1. CdMgS<sub>3</sub>Zn (P3m1, no. 156): MACE-MPA-0 (machine-learned potential) mean atomic volume 18.4 Å³/atom
2. BrH<sub>5</sub>Pb<sub>3</sub> (Cmc2<sub>1</sub>, no. 36), at p = 4.5 GPa: r2SCAN mean atomic volume 15.8 Å³/atom
3. GeO<sub>8</sub>SiSn<sub>2</sub> (C2, no. 5), +1.5% isotropic strain within the (100) plane: PBEsol mean atomic volume 16.1 Å³/atom
4. Ba2TiSnO6 (P4/mmm): MACE-MPA-0 (machine-learned potential) mean atomic volume 13.8 Å³/atom